[DFT (LDA)] orthorhombic ordered In0.25Ga0.75P0.25Sb0.5As0.25 [#25], [001] axis strained uniaxially by -2%: atomic volume = 25.3 A^3/atom
[GFN1-xTB (tight binding)] Sn3Ge8C [P3m1]: atomic volume = 24.2 A^3/atom
[DFT-PBEsol] tetragonal PdPt2Cr [#123]: atomic volume = 14.3 A^3/atom
[PBEsol+D3(BJ)] rhombohedral ordered In0.25Al0.75P0.5As0.5 [#160], ε_biax = -1% in the (0001) plane: atomic volume = 22.0 A^3/atom
[SevenNet-l3i5 (machine-learned potential)] orthorhombic BiFe2SbO8 [#71] (remark: not the ground state): atomic volume = 12.1 A^3/atom
[DFT (LDA)] orthorhombic Pd2Zr [#70]: atomic volume = 16.3 A^3/atom
[PET-OMat-S (machine-learned potential)] MoAlSi [P3212]: atomic volume = 14.4 A^3/atom
[vdW-DF3-opt1] rhombohedral MgCaSbCl [#166]: atomic volume = 26.4 A^3/atom